DFT results

IrCoNiSi6 in Imm2, neutral Co interstitial, 36-atom cell
functional: r2SCAN
density of states within about 0.4 eV of the Fermi level: 0.226 states/eV per atom